DFT results

Co4Ge2Nb3Si2 (Immm, no. 71) | PBEsol | elastic Debye temperature θD: 525.9 K
Al2NiSr (Cmcm, no. 63) | PBEsol | elastic Debye temperature θD: 377.8 K